{"formula": "amorphous oxide of In and Ga in the atomic ratio 1:1", "case": "O atom (bonded to 2 In and 2 Ga; 2.97 Å from the defect) at interstitial H (charge +1; as a hydroxyl; nearest metals Ga at 2.4 Å, Ga at 2.5 Å, In at 2.6 Å, In at 2.6 Å and In at 2.7 Å)", "xc": "LAK on r²SCAN geometries", "remark": "such values missed their lab check; a learned potential made the glass", "¹⁷O NMR quadrupolar coupling parameter C_Q [MHz]": -2.32}
{"formula": "cristobalite-like germanium diselenide", "sg": "I-42d, No. 122", "case": "Re substituting for Ge (Re_Ge)", "xc": "G0W0@r²SCAN + r²SCAN+rVV10 relaxation energies", "remark": "spin-orbit coupling matters here, and is left out; less sure for a partly filled d or f shell; not converged with the cell's size; not checked against measurements", "transition level ε(+1/0) measured from the VBM [eV]": 1.05}
{"formula": "amorphous oxide of Ga and Zn in the atomic ratio 1:5", "case": "metal with a share of the trapped electrons at an O vacancy holding one H (charge -1; with two electrons trapped on metals)", "xc": "r²SCAN ΔSCF", "remark": "not checked against measurements; a learned potential made the glass; without the cell's charged background, about 0.2 eV higher per unit of positive charge; some sites may ionize in a larger cell; most sites are probably less stable than at charge +1", "mean Ga 2p core-level binding-energy shift over 14 Ga sites (relative to the Ga mean in the defect-free film) [eV]": -0.53, "Ga 2p BE shift vs. the defect-free film's Ga mean (lowest of 14 Ga sites) [eV]": -0.86, "highest Ga 2p core-level shift among 14 Ga sites, relative to the mean Ga 2p binding energy of the defect-free film [eV]": -0.14}
{"formula": "4H-silicon carbide", "case": "Mg substituting for Si neighboring O at an interstitial site (Mg_Si–O_i), 4H polytype, charge state +1, point group Cs", "xc": "RPBE at r²SCAN's lattice", "O-C bond distance at the defect site [Å]": 1.330}
{"formula": "the reaction CH2CHCH2* → CH2CHCH* + H* on Al/Rh-terminated RhAl(110) precovered with 4.0 Al(CH3) per nm²", "case": "1.01 nm² cell", "xc": "r²SCAN+rVV10//rev-vdW-DF2", "remark": "the same calculation in rev-vdW-DF2 missed its lab check on clean surfaces' barriers", "reaction barrier measured from the adsorbed reactant [eV]": 1.15, "reverse activation energy relative to the separately adsorbed products [eV]": 0.62, "ΔE_a,app (covered − clean), with gas-phase reference states [eV]": 0.30}
{"formula": "the gas-phase silylation Ir(acac)(cod) + SiHCl3 → Ir(SiCl3)(cod) + Hacac", "case": "Hacac: acetylacetone (enol), acac: acetylacetonate, cod: 1,5-cyclooctadiene", "xc": "transition-state theory with Eckart tunneling on r²SCAN-D4//ωB97X-D3(BJ)", "remark": "not checked against measurements", "log10 of the high-pressure-limit rate constant (cm³ molecule⁻¹ s⁻¹) at 100 °C": -20.9, "log10 of the high-pressure-limit rate constant (cm³ molecule⁻¹ s⁻¹) at 200 °C": -18.5, "log10 of the high-pressure-limit rate constant (cm³ molecule⁻¹ s⁻¹) at 300 °C": -17.8, "log10 of the high-pressure-limit rate constant (cm³ molecule⁻¹ s⁻¹) at 400 °C": -17.6}
{"formula": "AlN (aluminum nitride)", "case": "Hf substituting for Al neighboring an Al vacancy (Hf_Al–V_Al), charge -1, spin 1/2, about C1 symmetry, nucleus: Al with 4 N at 1.87 to 1.89 Å, 1.87 Å from the atom with the most spin", "xc": "DD-PBE0 on HSE06 geometries", "spin-up minus spin-down electron count in the atom's Voronoi cell [electrons]": 0.002}
{"formula": "single tantalum atom on the (0001) face of rhenium", "xc": "r²SCAN+rVV10", "remark": "this method missed its lab check on barriers", "lowest hopping diffusion barrier [eV]": 0.235}
{"formula": "low-cristobalite SiO2(101) (single-silanol coverage: 4.9 nm⁻²)", "case": "band of the antisymmetric C-H stretch of CH3 bonded to C (4 modes per cell) at the reacting site after the step O-SiMe3* + SiH2(NEt2)2 → O-SiH2(NEt2)* + SiMe3(NEt2) (earlier: SiMe3(NMe2) binds at O-H and loses NMe2 as HNMe2), in-plane cell area of 1.6 nm²", "xc": "rev-vdW-DF2", "remark": "not checked against measurements; the product may have lower forms", "infrared intensity per cell for polarization perpendicular to the surface [km/mol]": 22}
{"formula": "outward hopping of N at the Al termination of NiAl(100)", "case": "subsurface (up to 2.15 Å deep) → surface, most stable site of each, for the weakest-bound N at 4.5 atoms/nm² (3/cell), others still adsorbed", "xc": "r²SCAN+rVV10 on rescaled rev-vdW-DF2 geometries", "remark": "not checked against measurements", "overall activation barrier E_a (not ZPE-corrected) [eV]": 0.03}
{"formula": "nickel at the Σ17 (410)[001] symmetric tilt grain boundary in fcc copper", "case": "substitutional at Cu site, 3.79 solute atoms/nm²", "xc": "r2SCAN", "remark": "the solute's site lies off the boundary plane", "minimum Ni-Cu distance [Å]": 2.46, "Bader charge on the nickel solute [e]": -0.07, "expansion normal to the boundary relative to the clean boundary [Å]": -0.04}
{"formula": "amorphous mixed oxide of indium, gallium and zinc in the atomic proportions 10:1:1", "case": "In atom (with a share of the trapped electrons; neighbours O at 2.15, 2.20, 2.28 and 2.33 Å; nearest metal Ga at 2.78 Å; 1.67 Å from the defect) at an O vacancy (charge 0; the missing O was bonded to 2 In and 1 Ga; nearest metals In at 1.7 Å, Ga at 1.8 Å, In at 2.6 Å, Zn at 3.7 Å and Ga at 3.8 Å)", "xc": "LAK on r²SCAN geometries", "remark": "such values missed their lab check, which had only other elements; a learned potential made the glass", "C_Q (e²qQ/h) of ¹¹⁵In [MHz]": -254, "η (EFG)": 0.40}